We ran rev-vdW-DF2//r2SCAN+rVV10 on the reaction Sc* + 3 F* + CH3OH(g) → Sc vacancy + ScF2(OCH3)(g) + HF(g) at a top Sc atom (originally bonded to 6 F) on sixfold-coordinated site on ScF3(100) (cell area 1.62 nm²) (remark: r2SCAN+rVV10 missed its lab check on which materials etch; includes a rearrangement of the surface; the vacancy's form may be peculiar to r2SCAN+rVV10) and found that its overall reaction energy per atom removed is 4.81 eV.
When the reaction chd* → cyclo[CH2CHCHCHCHCH]* + H* on Ru(0001) precovered with 1.9 (Cp) per nm² (1.59 nm² cell, chd: 1,3-cyclohexadiene) is calculated with harmonic transition-state theory on r2SCAN+rVV10//rev-vdW-DF2 (remark: the same calculation in rev-vdW-DF2 missed its lab check on clean surfaces' barriers; any barrier to entering the layer is left out; may be too fast, as any rise to the separated fragments isn't counted), the log10 of the reaction probability per collision from the gas (300 °C, if the layer doesn't block it) is 0.0.